With LAK on r2SCAN geometries, we obtain for a Zn atom (bonded to 4 O; 3.92 Å from the defect) at an O vacancy (charge 0; the missing O was bonded to 2 In and 1 Zn; nearest metals Zn at 1.6 Å, In at 1.7 Å, In at 1.8 Å, In at 3.3 Å and Zn at 3.6 Å) in amorphous indium zinc oxide with an atomic In:Zn ratio of 1:2 (remark: such values missed their lab check; a learned potential made the glass) a ⁶⁷Zn quadrupole coupling constant (C_Q) of 16.8 MHz.
Calculations on a Zn atom (bonded to 4 O; 3.68 Å from the defect) at two interstitial H from a split H2 (charge 0; as one H on metal and a hydroxyl; the metals nearest to either H are Zn at 1.8 Å, In at 2.0 Å, Zn at 2.5 Å, In at 2.6 Å and In at 2.6 Å) in amorphous indium zinc oxide with an atomic In:Zn ratio of 2:1 with HSE06 on r2SCAN geometries (remark: such values missed their lab check; a learned potential made the glass) yield a ⁶⁷Zn quadrupole coupling constant (C_Q) of 31.1 MHz.
With HSE06 on r2SCAN geometries, we obtain for a Zn atom (bonded to 4 O; 3.74 Å from the defect) at interstitial H (charge -1; as a hydroxyl; nearest metals Zn at 2.4 Å, Zn at 2.4 Å, Zn at 2.6 Å, Zn at 2.7 Å and Zn at 3.2 Å) in amorphous gallium zinc oxide with an atomic Ga:Zn ratio of 1:1 (remark: such values missed their lab check; a learned potential made the glass; metals trap two of the electrons; includes a lasting rearrangement of the glass) a ⁶⁷Zn quadrupole coupling constant (C_Q) of -29.1 MHz.
Calculations on a Zn atom (bonded to 4 O; 3.72 Å from the defect) at interstitial H (charge -1; as a hydroxyl; nearest metals Zn at 2.4 Å, Zn at 2.4 Å, Zn at 2.7 Å, Zn at 2.7 Å and Zn at 3.0 Å) in amorphous indium zinc oxide with an atomic In:Zn ratio of 1:5 with HSE06 on r2SCAN geometries (remark: such values missed their lab check; a learned potential made the glass; it may ionize in a larger cell; metals trap two of the electrons, and in HSE06 such forms are almost never as stable as charge +1; includes a lasting rearrangement of the glass) yield a ⁶⁷Zn quadrupole coupling constant (C_Q) of -26.1 MHz.
Calculations on a Zn atom (bonded to 4 O at 1.88 to 2.03 Å) in non-crystalline In–Ga–Zn oxide with [In]:[Ga]:[Zn] = 2:1:2 (quenched, defect-free, sample ID 7) with r²SCAN (remark: such values missed their lab check; a learned potential made the glass) yield a ⁶⁷Zn quadrupole coupling constant (C_Q) of 18.6 MHz and an EFG asymmetry parameter η of 0.34.
With HSE06 on r2SCAN geometries, we obtain for a Zn atom (bonded to 5 O; 3.54 Å from the defect) at an O vacancy holding one H (charge -1; as H on metal; the missing O was bonded to 1 Ga and 2 Zn; nearest metals Zn at 1.3 Å, Zn at 2.0 Å, Ga at 2.7 Å, Ga at 3.2 Å and Ga at 3.4 Å) in amorphous gallium zinc oxide with an atomic Ga:Zn ratio of 1:2 (remark: such values missed their lab check; a learned potential made the glass; metals trap two of the electrons, and in HSE06 such forms are almost never as stable as charge +1) a ⁶⁷Zn quadrupole coupling constant (C_Q) of -21.0 MHz.
Calculations on a Zn atom (bonded to 5 O at 1.90 to 2.37 Å) in amorphous In-Ga-Zn oxide (In:Ga:Zn = 2:3:1) (defect-free, quenched sample 3) with HSE06 on r2SCAN geometries (remark: such values missed their lab check; a learned potential made the glass) yield a ⁶⁷Zn quadrupole coupling constant (C_Q) of -24.2 MHz.
With LAK on r2SCAN geometries, we obtain for a Zn atom (bonded to 6 O; 3.59 Å from the defect) at interstitial H (charge -1; as a hydroxyl; nearest metals Ga at 2.4 Å, Ga at 2.6 Å, Ga at 2.8 Å, Ga at 2.9 Å and Ga at 3.1 Å) in amorphous gallium zinc oxide with an atomic Ga:Zn ratio of 2:1 (remark: such values missed their lab check; a learned potential made the glass; metals trap two of the electrons) a ⁶⁷Zn quadrupole coupling constant (C_Q) of -14.9 MHz.
With LAK on r2SCAN geometries, we obtain for a Zn atom (bonded to 4 O; 3.43 Å from the defect) at interstitial H (charge +1; as a hydroxyl; nearest metals Zn at 2.4 Å, Ga at 2.5 Å, Zn at 2.6 Å, Ga at 2.6 Å and Zn at 2.8 Å) in amorphous Ga-Zn oxide (Ga:Zn = 1:5) (remark: such values missed their lab check; a learned potential made the glass) a ⁶⁷Zn quadrupole coupling constant (C_Q) of -25.0 MHz.
Calculations on a Zn atom (bonded to 4 O; to 5 O without the defect; 2.46 Å from the defect) at an O vacancy (charge +2; the missing O was bonded to 2 Ga and 2 Zn; nearest metals Ga at 2.1 Å, Zn at 2.2 Å, Zn at 2.5 Å, Ga at 2.6 Å and Ga at 3.4 Å) in non-crystalline In–Ga–Zn oxide with [In]:[Ga]:[Zn] = 1:2:1 with r²SCAN (remark: such values missed their lab check; a learned potential made the glass) yield a ⁶⁷Zn quadrupole coupling constant (C_Q) of 20.9 MHz and an EFG asymmetry parameter η of 0.22.
Calculations on a Zn atom (bonded to 4 O; 2.60 Å from the defect) at an O vacancy holding one H (charge -1; as H on metal; the missing O was bonded to 2 In and 2 Zn; nearest metals Zn at 1.9 Å, In at 1.9 Å, Zn at 2.1 Å, In at 2.4 Å and Zn at 2.7 Å) in amorphous indium zinc oxide with an atomic In:Zn ratio of 1:3 with HSE06 on r2SCAN geometries (remark: such values missed their lab check; a learned potential made the glass; it may ionize in a larger cell; metals trap two of the electrons, and in HSE06 such forms are almost never as stable as charge +1) yield a ⁶⁷Zn quadrupole coupling constant (C_Q) of -16.6 MHz.
With LAK on r2SCAN geometries, we obtain for a Zn atom (bonded to 4 O; 2.81 Å from the defect) at interstitial H (charge -1; as a hydroxyl; nearest metals In at 2.7 Å, Zn at 2.7 Å, Ga at 2.8 Å, Zn at 2.8 Å and Zn at 3.3 Å) in non-crystalline In–Ga–Zn oxide with [In]:[Ga]:[Zn] = 5:1:6 (remark: such values missed their lab check; a learned potential made the glass; it may ionize in a larger cell; metals trap two of the electrons, and in HSE06 such forms are almost never as stable as charge +1) a ⁶⁷Zn quadrupole coupling constant (C_Q) of 19.0 MHz.
Calculations on a Zn atom (bonded to 3 O and 1 H; to 4 O without the defect; 1.88 Å from the defect) at an O vacancy holding one H (charge -1; as H on metal; the missing O was bonded to 1 In, 2 Ga and 1 Zn; nearest metals Ga at 1.6 Å, Ga at 1.6 Å, Zn at 2.1 Å, In at 2.1 Å and In at 3.7 Å) in non-crystalline In–Ga–Zn oxide with [In]:[Ga]:[Zn] = 2:1:1 with HSE06 on r2SCAN geometries (remark: such values missed their lab check; a learned potential made the glass; it may ionize in a larger cell; metals trap two of the electrons, and in HSE06 such forms are almost never as stable as charge +1) yield a ⁶⁷Zn quadrupole coupling constant (C_Q) of 33.9 MHz.
Calculations on a Zn atom (bonded to 4 O; 3.73 Å from the defect) at an O vacancy holding one H (charge +1; as H on metal; the missing O was bonded to 1 In and 2 Ga; nearest metals Ga at 1.9 Å, Ga at 2.2 Å, In at 2.8 Å, In at 3.4 Å and In at 3.5 Å) in non-crystalline In–Ga–Zn oxide with [In]:[Ga]:[Zn] = 3:1:1 with HSE06 on r2SCAN geometries (remark: such values missed their lab check; a learned potential made the glass; the sign means little, as η is near 1) yield a ⁶⁷Zn quadrupole coupling constant (C_Q) of -20.1 MHz.
With r²SCAN, we obtain for a Zn atom (bonded to 4 O; 3.50 Å from the defect) at an O vacancy (charge +2; the missing O was bonded to 1 Ga and 2 Zn; nearest metals Zn at 2.3 Å, Zn at 2.4 Å, Ga at 2.5 Å, Zn at 2.9 Å and Ga at 3.0 Å) in non-crystalline In–Ga–Zn oxide with [In]:[Ga]:[Zn] = 1:3:6 (remark: such values missed their lab check; a learned potential made the glass) a ⁶⁷Zn quadrupole coupling constant (C_Q) of 27.7 MHz and an EFG asymmetry parameter η of 0.36.
With HSE06 on r2SCAN geometries, we obtain for a Zn atom (bonded to 5 O; 3.17 Å from the defect) at an O vacancy (charge 0; the missing O was bonded to 1 In and 2 Ga; nearest metals Ga at 1.6 Å, Ga at 1.8 Å, In at 2.5 Å, Ga at 3.0 Å and Zn at 3.2 Å) in non-crystalline In–Ga–Zn oxide with [In]:[Ga]:[Zn] = 1:3:2 (remark: such values missed their lab check; a learned potential made the glass) a ⁶⁷Zn quadrupole coupling constant (C_Q) of 20.9 MHz.
Calculations on a Zn atom (bonded to 4 O; 3.81 Å from the defect) at an O vacancy holding one H (charge -1; as H on metal; the missing O was bonded to 2 In and 2 Zn; nearest metals Zn at 1.8 Å, Zn at 2.0 Å, In at 2.1 Å, In at 2.6 Å and Zn at 3.8 Å) in amorphous InGaZnO4 with LAK on r2SCAN geometries (remark: such values missed their lab check; a learned potential made the glass; it may ionize in a larger cell; metals trap two of the electrons, and in HSE06 such forms are almost never as stable as charge +1) yield a ⁶⁷Zn quadrupole coupling constant (C_Q) of 31.8 MHz.
Calculations on a Zn atom (bonded to 5 O; 2.90 Å from the defect) at an O vacancy holding one H (charge -1; as H on metal; the missing O was bonded to 2 In, 1 Ga and 1 Zn; nearest metals Ga at 1.6 Å, In at 2.1 Å, In at 2.2 Å, Zn at 2.9 Å and Zn at 3.0 Å) in non-crystalline In–Ga–Zn oxide with [In]:[Ga]:[Zn] = 3:2:1 with LAK on r2SCAN geometries (remark: such values missed their lab check; a learned potential made the glass; it may ionize in a larger cell; metals trap two of the electrons, and in HSE06 such forms are almost never as stable as charge +1) yield a ⁶⁷Zn quadrupole coupling constant (C_Q) of 31.0 MHz.
Calculations on a Zn atom (bonded to 4 O at 1.91 to 2.03 Å) in amorphous gallium zinc oxide with an atomic Ga:Zn ratio of 5:1 (quenched, defect-free, sample ID 3) with r²SCAN (remark: such values missed their lab check; a learned potential made the glass) yield a ⁶⁷Zn quadrupole coupling constant (C_Q) of -16.7 MHz and an EFG asymmetry parameter η of 0.83.
Calculations on a Zn atom (bonded to 3 O and 1 H; to 4 O without the defect; 1.69 Å from the defect) at an O vacancy with one H 2.1 Å away (charge -1; as H on metal; the missing O was bonded to 1 Ga and 3 Zn; the metals nearest to the vacant site are Ga at 1.5 Å, Zn at 1.7 Å, Zn at 1.8 Å, Zn at 2.0 Å and Zn at 3.3 Å) in amorphous In-Ga-Zn oxide (In:Ga:Zn = 1:1:2) with LAK on r2SCAN geometries (remark: such values missed their lab check; a learned potential made the glass; it may ionize in a larger cell; metals trap two of the electrons, and in HSE06 such forms are almost never as stable as charge +1) yield a ⁶⁷Zn quadrupole coupling constant (C_Q) of -10.3 MHz.